DFT results

| Formula | Space group | Functional | CBM effective mass [m₀] |
|---|---|---|---|
| CsGaPH | P3m1 | PBEsol+D3(BJ)+SOC | 0.15 |
| ScTiNO2 | I212121 | DFT-PBEsol | 0.66 |
| Pb3Cd2S2Se3 | R3m | DFT-HSE06 | 0.17 |
| Hf2PbGeO8 | Cmmm | DFT-r2SCAN | 0.30 |
| Zn4TaNbN6 | C2 | r2SCAN+rVV10 | 0.73 |
| Ca4AsBiO | I4mm | HLE16 | 0.35 |
| Au3NbSe2Te2 | Cmm2 | DFT (LDA) | 0.29 |
| CsInS2 | I4/mcm | AM05 | 0.31 |